Computed values

| Formula | Symmetry | System | Functional | Site-averaged isomer shift δIS (rel. to Ru metal) [mm/s] |
|---|---|---|---|---|
| Zr2CoRu5B2 | P4/mbm | 99Ru Mössbauer spectrum | r2SCAN meta-GGA | -0.16 |
| Yb3BiRu4O14 | R-3m | 99Ru Mössbauer spectrum | r2SCAN meta-GGA | -0.22 |
| ZrTa4Ru5 | P4/mmm | 99Ru Mössbauer spectrum | r2SCAN meta-GGA | 0.00 |
| AlRu4Ge3 | P4/mmm | 99Ru Mössbauer parameters | r2SCAN meta-GGA | -0.59 |
| SnRu5Ta4 | P4/mmm | 99Ru Mössbauer parameters | r2SCAN meta-GGA | -0.15 |
| Ga3RuBa | Cm | 99Ru Mössbauer parameters | r2SCAN meta-GGA | -0.40 |
| Ru19Sm5P12 | P-62m | 99Ru Mössbauer parameters | r2SCAN meta-GGA | -0.40 |
| Ru4NiY5 | P4/mmm | 99Ru Mössbauer parameters | r2SCAN meta-GGA | -0.18 |